With r2SCAN, we obtain for ScCr6Ge6 (#38) a states at the Fermi level per eV per atom of its element (Sc 3d) of 0.41, a states at the Fermi level per eV per atom of its element (Cr 3d) of 0.40, a states at the Fermi level per eV per atom of its element (Ge 4s) of 0.017 and a states at the Fermi level per eV per atom of its element (Ge 4p) of 0.099.
Calculations on Mg3Pt12In (#123) with r2SCAN yield a states at the Fermi level per eV per atom of its element (Pt 5d) of 0.90, a states at the Fermi level per eV per atom of its element (In 5s) of 0.16 and a states at the Fermi level per eV per atom of its element (In 5p) of 0.13.